We ran r2SCAN meta-GGA on a (001) slab of Zr6Mn7 (No. 12) and found that its surface energy σ is 1.89 J m⁻².

We ran r2SCAN+rVV10 on a (210) slab of CsCaBr3 (cesium calcium bromide) (No. 62) and found that its surface energy σ is 0.27 J m⁻².

When a (112) slab of CaHfO3 (calcium hafnate) (No. 140) is calculated with r2SCAN meta-GGA (remark: perhaps lowered by a distortion), the surface energy σ is 1.32 J m⁻².

We ran r2SCAN meta-GGA on a (100) slab of GaOF (No. 92) and found that its surface energy σ is 0.92 J m⁻².

When the (01-12) surface of Mo3N2 (R-3m) is calculated with DFT (PBEsol), the surface energy σ is 2.94 J m⁻².

We ran r2SCAN+rVV10 on the (10-13) surface of NaSnP (P63mc) (remark: may be polar) and found that its surface energy σ is 0.75 J m⁻².

When a (001) slab of Cu8As (No. 63) is calculated with r2SCAN meta-GGA, the surface energy σ is 1.19 J m⁻².

When the (101) surface of LaAu (Pnma) is calculated with r2SCAN meta-GGA, the surface energy σ is 0.92 J m⁻².

When the (010) surface of TaNi5 (Cmmm) (no spin) is calculated with r2SCAN+rVV10, the surface energy σ is 2.64 J m⁻².

When a (101) slab of Zr8C4O (No. 115) is calculated with r2SCAN meta-GGA, the surface energy σ is 1.96 J m⁻².

When the (11-20) surface of Bi6NpO12 (R-3) is calculated with r2SCAN meta-GGA, the surface energy σ is 0.27 J m⁻².

When the (10-11) surface of Ti6O2N (P-31m) is calculated with r2SCAN meta-GGA, the surface energy σ is 2.17 J m⁻².

We ran r2SCAN meta-GGA on a (11-2) slab of Sr2PdTl3 (No. 8) and found that its surface energy σ is 0.61 J m⁻².

We ran r2SCAN meta-GGA on a (21-31) slab of BaAu4Zn6 (No. 187) and found that its surface energy σ is 0.87 J m⁻².

When a (110) slab of Ga26SbN27 (No. 225) is calculated with r2SCAN meta-GGA (remark: may be polar), the surface energy σ is 1.23 J m⁻².

We ran r2SCAN meta-GGA on a (-111) slab of Lu17Al6RuO36 (No. 1) (remark: may be polar) and found that its surface energy σ is 1.64 J m⁻².

When a (021) slab of Hf2CuSi4 (No. 63) is calculated with DFT (PBEsol), the surface energy σ is 2.03 J m⁻².

When a (10-10) slab of Zr2PbN (No. 194) is calculated with r2SCAN meta-GGA, the surface energy σ is 1.25 J m⁻².

When the (310) surface of Hf4ZrMnSb2 (I4/mcm) is calculated with r2SCAN meta-GGA, the surface energy σ is 1.43 J m⁻².

When a (100) slab of Sr3Mg2In9 (No. 71) is calculated with r2SCAN meta-GGA, the surface energy σ is 0.66 J m⁻².

We ran r2SCAN meta-GGA on a (100) slab of laurionite-type strontium hydroxide iodide and found that its surface energy σ is 0.28 J m⁻².

We ran RPBE on a (210) slab of Ni3IrSi8 (No. 221) (spin-restricted) and found that its surface energy σ is 1.20 J m⁻².

We ran r2SCAN meta-GGA on a (110) slab of Ca2PbGe2 (No. 127) and found that its surface energy σ is 0.64 J m⁻².

When the (133) surface of Y2NiRh4B4 (Fmmm) (no spin) is calculated with r2SCAN meta-GGA, the surface energy σ is 1.90 J m⁻².